Simulation summary

formula; symmetry; system; method; remark; surface energy σ [J m-2]
Sr₈O₇(O₂); C2/c, no. 15; (101̄)-oriented surface; r²SCAN; -; 0.63
Li₃Zn₄In₂AlS₁₀; P1, no. 1; (322̄)-oriented surface; r²SCAN+rVV10; -; 0.73
Ag₂CdSiO₄; Pc, no. 7; (110)-oriented surface; r²SCAN+rVV10; -; 0.82
SrPt₅Ge₂; Immm, no. 71; (103)-oriented surface; r²SCAN; -; 1.07
orthoferrite YFeO₃; -; (121)-oriented surface; r²SCAN+U; -; 1.34
SrPdF₄; I4/mcm, no. 140; (100)-oriented surface; r²SCAN; -; 0.49
1T-TiSeS; -; (0001)-oriented surface; r²SCAN+rVV10; -; 0.18
Ti₃SiC₂ MAX phase; -; (0001)-oriented surface; r²SCAN; -; 2.67
Ca₂MgTeSe₂; Immm, no. 71; (130)-oriented surface; r²SCAN+rVV10; -; 0.46
ordered CuIn₀.₇₅Ga₁.₂₅; P4/mbm, no. 127; (301)-oriented surface; GGA-PBEsol; perhaps lowered by a distortion; 0.54
La2Si2O7; C2/m; (20-1) surface; r²SCAN; -; 1.01
Gd₂Zr₂O₇; Cc, no. 9; (221̄)-oriented surface; r²SCAN; -; 0.99
IrSiAsP; P21/c; (001) surface; r²SCAN; -; 1.33
TaNi₄PtTe₂; I4/mmm, no. 139; (001)-oriented surface, ISPIN = 1; r²SCAN; -; 0.09
Cd₂Al₄Cr₃Te₁₂; P3̄m1, no. 164; (011̄2)-oriented surface; r²SCAN+rVV10; -; 0.52
V₄Mn₂CoSi; R3̄m, no. 166; (0001)-oriented surface; r²SCAN; -; 2.52
Ba₂HfSnS₆; P2₁/c, no. 14; (101)-oriented surface; r²SCAN+rVV10; -; 0.51
Ba₉Pd₆O₂; R3, no. 146; (31̄2̄1)-oriented surface; r²SCAN; -; 0.52
Ta₂BC; Cmcm, no. 63; (010)-oriented surface; r²SCAN; -; 2.01
Ti₂Fe₄SnSi; P4/mmm, no. 123; (113)-oriented surface; r²SCAN; may be polar; 2.16
PdPt₂Ag₁₂Au₂₁; P1̄, no. 2; (100)-oriented surface; RPBE; -; 0.58
PbB2O4; Ama2; (120) surface; r²SCAN; -; 0.54
In₄TiO₈; R3, no. 146; (404̄1)-oriented surface; r²SCAN; -; 0.98
LiSn₂Te₃; P4/mmm, no. 123; (101)-oriented surface; r²SCAN; perhaps lowered by a distortion; 0.20